Computed values

Substitutional Sb on the Si site in BaAg2SiSTe3 (space group Cm, monoclinic) (1 out of 4) was studied in DFT (r2SCAN), where its energy of substitution equals 1.54 eV.